First-principles data

With RPBE on rescaled rev-vdW-DF2 geometries, we obtain for N penetration into stepped Ir(211) (1.4 × 10¹⁴ N atoms/cm², from the preferred adsorption site to the preferred site up to 2.15 Å below the surface) an overall barrier (without zero-point energy) of 2.47 eV. Calculations on interstitial O in amorphous In-Ga oxide (In:Ga = 1:1) (charge 0, as a peroxide ion, with O bonded to Ga at 1.96 Å, Ga at 2.01 Å, and O bonded to Ga at 1.89 Å) with DFT (r2SCAN) (remark: a learned potential made the glass) yield a O-O bond length of 1.481 Å, a highest harmonic wavenumber of the defect's atoms, with the host held of 882 cm-1 and a mean Bader charge of that O of -0.72 e. With r2SCAN ΔSCF on HSE06 geometries, we obtain for a Si atom (bonded to 1 H at 1.47 Å, 2 O at 1.62 to 1.63 Å and 1 Si at 2.34 Å; 1.4 Å into the amorphous SiO2 from the interface) in a stack of Si(110)–SiO2 interface (remark: atoms' shifts narrowly missed their lab check; one small model of the interface; the frozen core made Si's shifts 12% too large in test molecules; includes this model's interface dipole) a core-level Si 2p binding-energy shift (relative to the mean line inside the Si) of 1.99 eV. With LDA on rescaled PBEsol geometries, we obtain for the step running along the [001] direction on the (110) facet of MoSi2 (molybdenum disilicide) (C11b structure, unreconstructed, one layer high, from the vicinal (210) surface with terraces 6.8 Å wide) (remark: such dipoles came out smaller than the few measured ones) a step dipole moment per period (positive if it lowers the work function) of -0.571 D. Calculations on RuO(C2H5)F3(a) → RuOF3(a) + C2H5(a) on the ruthenium (0001) surface with r2SCAN+rVV10//rev-vdW-DF2 (remark: the same calculation in rev-vdW-DF2 missed its lab check; further bonds break past the saddle) yield an activation barrier from the adsorbed reactant of 0.60 eV. With CCSD(T)//ωB97X-D3(BJ), we obtain for the gas-phase dissociative ionization e⁻ + SbH2(tBu) → SbH(tBu)⁺ (rearranged) + H + 2 e⁻ (remark: not checked against measurements) a thermochemical threshold energy at 0 K of 10.38 eV. With RPBE at r2SCAN's lattice, we obtain for hydrogen at an interstitial site neighboring zinc substituting for aluminum (H_i–Zn_Al) in α-alumina (charge 0, C1 symmetry, local vibrational mode: the 3rd highest of 3, a bend or wag of H across its bond to O) a harmonic wavenumber of 1003 cm-1. With r2SCAN ΔSCF on r2SCAN+rVV10 geometries, we obtain for a Si atom (in C3H9Si; bonded to 3 C, and to O of the surface) of the adsorbed product of the step SiMe3(NMe2) → SiMe3* + NMe2* on pristine monoclinic ZrO2(-111) (0.75 nm⁻² coverage) (remark: its lab check passed, but had no case like this; the product may have lower forms) a core-level Si 2p3/2 binding energy (from the vacuum level of the adsorbate-free surface, calibrated to one measured line) of 105.90 eV. Calculations on copper at an interstitial site (Cu_i) in zinc blende gallium arsenide (F-43m, no. 216) (q = +1) with DFT (r2SCAN) (remark: rough, as an atom is too loosely held to be harmonic) yield a stretching force constant between Cu and As (the 3 nearest As) of 4.0 eV/Å² and a stretching force constant between Cu and Ga (the 3 nearest Ga) of 2.5 eV/Å². With ωB97X-D3(BJ), we obtain for gaseous BH2(NMe3)⁺ (singlet, cation of: dihydrido(trimethylamine)boron) a B-H distance (center to ligand) of 1.187 Å, a B-N distance of 1.526 Å, a H-B-H angle of 127 degrees and a H-B-N angle of 117 degrees. With r2SCAN ΔSCF on r2SCAN+rVV10 geometries, we obtain for a surface Mg atom (bonded to 5 O; 2.2 Å below the adsorbate-free surface's top heavy atom) beside intact adsorbed SiCl4 on bare MgO(100) (coverage 0.71 per nm²) (remark: its lab check passed, but had no case like this; a bond of the surface opens) a core-level Mg 2p3/2 binding-energy shift (relative to the substrate's own line) of 0.49 eV, an initial-state part of the Mg 2p3/2 shift (relative to the substrate's own line) of 0.50 eV and a final-state (screening) part of the Mg 2p3/2 shift (relative to the substrate's own line) of -0.01 eV. With HSE06//r2SCAN+rVV10, we obtain for initially bare wurtzite ZnO(10-10), after adsorbing 6.0 HCl per nm² (1.34 nm² cell) a highest occupied level of the slab's upper half (relative to vacuum) of -8.41 eV and a lowest unoccupied level of the slab's upper half (relative to vacuum) of -5.63 eV. Calculations on an O atom (bonded to 4 Zn; 3.68 Å from the defect) at interstitial H (charge +1; as a hydroxyl; nearest metals Zn at 2.5 Å, In at 2.6 Å, Zn at 2.6 Å, Zn at 2.6 Å and Zn at 2.6 Å) in amorphous In-Zn-O with In:Zn = 1:3 with LAK on r2SCAN geometries (remark: such values missed their lab check; a learned potential made the glass) yield a quadrupole coupling C_Q of ¹⁷O of 4.88 MHz. Calculations on COH* dissociation into OH* and C* on the Si-terminated NiSi2(111) surface with r2SCAN+rVV10//rev-vdW-DF2 (remark: the same calculation in rev-vdW-DF2 missed its lab check) yield an activation barrier from the adsorbed reactant of 0.65 eV. With hybrid DFT (HSE06), we obtain for Sc-substituted polar orthorhombic Hf0.5Zr0.5O2 with Sc on 12.5% of cation sites and 3.12% of the O sites vacant to compensate it (0 GPa, Hf14Zr14Sc4O62 quasirandom supercell, single configuration) (remark: not checked against measurements) a mean optical permittivity of 4.45. With LAK on r2SCAN geometries, we obtain for a Zn atom (bonded to 4 O at 1.91 to 2.07 Å) in amorphous InGaZnO4 (cooled at 270 K/ps) (defect-free, quenched sample 6) (remark: such values missed their lab check; a learned potential made the glass) a quadrupole coupling C_Q of ⁶⁷Zn of -15.1 MHz. With HSE06 + Boltzmann transport with a constant mean free path, we obtain for B2 AgCd (structure optimized with r2SCAN) (remark: not checked against measurements; the lattice has imaginary phonons at 295 K in one or more functionals) a transverse orbital magnetoresistance Δρ/ρ (averaged over three axes, with field times mean free path at 100 T nm) of 0.71 %, a transverse orbital magnetoresistance Δρ/ρ (averaged over three axes, with field times mean free path at 1000 T nm) of 17 %, a longitudinal orbital magnetoresistance Δρ/ρ (averaged over three axes, with field times mean free path at 100 T nm) of 0.18 % and a longitudinal orbital magnetoresistance Δρ/ρ (averaged over three axes, with field times mean free path at 1000 T nm) of 6.7 %. With DFT (PBEsol), we obtain for YAu2Si2 (I4/mmm, no. 139) (remark: not checked against measurements) a squared Drude plasma energy (along a) of 25.1 eV² and a squared Drude plasma energy (along c) of 25.5 eV². With DFT-LDA, we obtain for polar orthorhombic (Pca21) Hf0.5Zr0.5O2 with Cr on 12.5% of the cation sites and compensating vacancies on 3.12% of the O sites (stress-free, one quasi-random Hf14Zr14Cr4O62 cell) (remark: not checked against measurements) a mean optical permittivity of 5.64. With HSE06 on r2SCAN geometries, we obtain for an O atom (bonded to 2 In, 1 Ga and 1 Zn at 1.85 to 2.31 Å) in a-In–Ga–Zn–O with cation ratio In:Ga:Zn = 2:1:1 (pristine structure from quench run 4) (remark: such values missed their lab check; a learned potential made the glass; the sign means little, as η is near 1) a quadrupole coupling C_Q of ¹⁷O of -2.25 MHz. With HISS, we obtain for near-interface O vacancy in Si2N2O/Si(001) (site in the amorphous Si2N2O film, 2.3 Å off interface 2, CN = 2 (Si)) (remark: one site in one model; includes a wider rearrangement of the stack; the same calculation in HSE06 missed its lab check) an effective correlation energy U (charge +1) of -0.96 eV. Calculations on a slab of hexagonal wurtzite Al0.75Sc0.25N(0001) in contact on both sides with the B-terminated surface of short-circuited TiB2(0001) electrodes (single-domain ordered alloy film of 8 cation planes, less abundant cation in zigzag chains, atomically sharp contacts to AlB2-type TiB2 strained to the film) with RPBE on r2SCAN+rVV10 geometries (remark: the same calculation in r2SCAN+rVV10 missed its lab check; the electrode is strained by up to 6.8%; includes any change in the interface's bonding) yield a change in the electron barrier on polarization switching (pointing away from the electrode minus toward it) of -1.24 eV. With TASK on r2SCAN geometries, we obtain for 3C-SiC (space group F-43m) with 0.926% of the Si atoms replaced by P (4.5×10²⁰ cm⁻³) (neutral dopants on a regular lattice, r2SCAN cell of the dopant-free crystal, SOC off) (remark: the same calculation in HSE06 missed its lab check) an optical effective mass (undoped host with as many electrons in rigid bands) of 0.308 m_e and a unscreened plasma energy (undoped host with as many electrons in rigid bands) of 1.42 eV. Calculations on the gas-phase reaction NbF5 → NbF4 + F with CCSD(T)//PBE0-D3(BJ) (remark: not checked against measurements) yield a reaction enthalpy at 298 K of 511.7 kJ/mol.